Simulation summary

According to RPBE on r2SCAN+rVV10 geometries, one Sn atom on free-standing monolayer 1H-MoS2 with a 21.8° tilt boundary of pentagons and heptagons, with S-S bonds (remark: the same calculation in r2SCAN+rVV10 missed its lab check) has a binding energy (at its deepest site, against the free atom, positive if bound) of 1.74 eV and an energy relative to an adatom on the pristine sheet (at its deepest site) of -1.11 eV. At the harmonic transition-state theory on RPBE//rev-vdW-DF2 level, RuCl2(CO)2* → RuCl2(CO)* + CO* on Al-terminated RuAl(100) shows a log10 of the forward rate constant in s⁻¹ (200 °C) of 1.8, a log10 of the forward rate constant in s⁻¹ (300 °C) of 4.0, a log10 of the forward rate constant in s⁻¹ (400 °C) of 5.5 and a log10 of the backward rate constant in s⁻¹ (300 °C, per site at unit coverages) of 7.4. According to CCSD(T)//ωB97X-D3(BJ), the gas-phase dissociation O2CH → HCO + O (parent molecule: the neutral radical of the formato ligand) (remark: not checked against measurements) has a bond dissociation energy at 0 K of 4.12 eV. According to PBEsol on HSE06 geometries, Cr on Hf's site in monoclinic HfO2 in P21/c (charge 0, spin 1, about C1 symmetry, nucleus: Cr with 6 O at 1.80 to 2.28 Å, part of the defect and with the most spin) has a net spin on the atom (in its Voronoi cell) of 1.954 electrons.